Simulation summary

With MACE-MPA-0 (machine-learned potential), we obtain for monoclinic Al3InZn2O8 (space group Cm) (-3% (100) biaxial strain) an atomic volume of 10.4 Å³/atom.
Calculations on NaLiSe2 (space group P-6m2) with GGA-PBEsol yield an atomic volume of 21.9 Å³/atom.
With GGA-PBEsol, we obtain for cubic AlZnPt (space group F-43m) an atomic volume of 17.0 Å³/atom.
With GGA-PBEsol, we obtain for tetragonal Sn3HfO8 (space group P-4m2) an atomic volume of 11.3 Å³/atom.
With GGA-PBE, we obtain for monoclinic CaBaSb4 (space group Pm) an atomic volume of 32.8 Å³/atom.
Calculations on tetragonal TaLaCd2N4 (space group I-4m2) (at p = 6 GPa) with MACE-MPA-0 (machine-learned potential) yield an atomic volume of 13.8 Å³/atom.
With GGA-PBE, we obtain for trigonal TaSi4C5 (space group P3m1) an atomic volume of 11.3 Å³/atom.
Calculations on monoclinic Al4NPAs2 (space group Cm) (+1.5% (001) biaxial strain) with GFN1-xTB (tight binding) yield an atomic volume of 19.3 Å³/atom.